CaHf(PO4)2 [P-3m1] by r2SCAN shifted to the HSE06 gap -> refractive index at 589 nm (E ⊥ c) 1.70, RI at 589 nm (along c) 1.74